Simulation summary

B1 zinc(II) oxide, +1.5% shear deformation between [110] and [001] by GGA-PBE → static dielectric constant ε0 30 [measured: unstrained ZnO (P63mc): static permittivity 8.75]